α-cristobalite SiO2(101) surface with 4.9 single silanol groups per nm², band of the O-H stretch of weakly hydrogen-bonded OH bonded to Si (the lower in wavenumber of 2 such; one mode per cell) at the reacting site before the step O-SiMe3* + AlMe3 → O-AlMe2* + SiMe4 (earlier: SiMe3(NMe2) binds at O-H and loses NMe2 as HNMe2), A_cell = 1.6 nm² by r2SCAN+rVV10 (remark: such values missed their lab check in r2SCAN+rVV10; rough for a hydrogen-bonded group) → Morse estimate of the anharmonic vibrational wave number 3499 cm⁻¹
an O vacancy near the interface of amorphous Al2O3 on monolayer MoS2, 6.3 Å into the amorphous Al2O3 from interface 2, at a site bonded to 3 Al, Fermi level at the VBM of monolayer MoS2, against O2 molecules by HSE06+D3(BJ) (remark: one site in one model; includes a wider rearrangement of the stack; not converged with the cell's size; not checked against measurements) → defect formation energy E_f for q = 0 5.57 eV
the reaction Co(iPr-amd)2* → Co(CH3CH(CH3)NC(CH3)NC(CH3)CH3)(iPr-amd)* + H* on Co/Si-terminated CoSi(100) precovered with 2.6 CH3 per nm², 1.56 nm² cell, iPr-amd: N,N'-diisopropylacetamidinate by harmonic transition-state theory on r2SCAN+rVV10//rev-vdW-DF2 (remark: the same calculation in rev-vdW-DF2 missed its lab check on clean surfaces' barriers; the barrier may be far too high, as the path may not begin at the reactant's lowest pose; the energy of spin polarization is rev-vdW-DF2's; the slab's lower magnetic state isn't used; may be too fast, as any rise to the separated fragments isn't counted; may be bound too weakly, as this method favours another spin) → log10(reaction probability per collision from the gas) at 300 °C, site blocking by the layer ignored 0.0
Ru2Al3 (space group No. 139), interstitial C diffusion, slowest diffusion direction, parallel to the (001) plane by r2SCAN+rVV10 + harmonic transition-state theory on rescaled r2SCAN geometries and vibrations (remark: not checked against measurements) → common logarithm of the diffusion constant in m² s⁻¹ at 100 °C -32.7, common logarithm of the diffusion constant in m² s⁻¹ at 400 °C -20.8, common logarithm of the diffusion constant in m² s⁻¹ at 800 °C -15.3, Arrhenius activation energy E_a of diffusion at 400 °C 1.98 eV, log10 D_0 (D_0 in m²/s, T = 400 °C) -6.0